Calculated properties

crystal & symmetry & case & functional & remark & result \\
\hline
Ru2Pt3Ag & P4/mmm, No. 123 & with the lattice vectors of Ru2Ni3Ag & r²SCAN & - & mean nearest-neighbor separation 2.576 Å; mean bond length between the Pt site and its 12 nearest neighbours 2.613 Å \\
In2Al2N3As & Cmm2 & - & DFT-LDA & doubtful: it includes the strain energy of another functional's geometry & formation energy from the elements -0.50 eV per atom \\
AuAs & P-3m1, No. 164 & - & r²SCAN & - & formation energy from the elements 0.04 eV per atom \\
BaMg2Bi2O8 & R-3, No. 148 & - & GW (G₀W₀@HSE06) & - & calculated minimum direct band gap 3.284 eV \\
CaAg2S2 & I41/amd, No. 141 & - & HSE & - & calculated minimum direct band gap 2.807 eV \\
V2Co3 & I4/mmm, No. 139 & - & r2SCAN+rVV10 & - & calculated band gap 0.00 eV \\
TaSn3S5Se3 & Pm & - & SOGGA & - & DOS near EF (about ±0.4 eV) 0.173 states/eV per atom \\
BaHg2 & Imma, No. 74 & - & DFT-LDA & - & DOS near EF (about ±0.2 eV) 0.486 states/eV per atom \\
TiRh2Cu & P4/mmm, No. 123 & - & DFT-LDA & - & DOS near EF (about ±0.2 eV) 0.882 states/eV per atom; Fermi velocity averaged over the Fermi surface 2.816 10⁵ m/s \\
Sn2PtS4Se2 & C2/m, No. 12 & - & r2SCAN+D3(BJ) & - & formation energy from the elements -0.55 eV per atom \\
ZrTaSi & I4/mmm, No. 139 & - & DFT-LDA & - & V/N 17.3 A^3/atom \\
BaMg2AgGa & I4mm, No. 107 & - & PET-MAD-S 1.6 (machine-learned potential) & - & lowest optical phonon frequency at Γ (imaginary shown as negative) 79.03 cm⁻¹ \\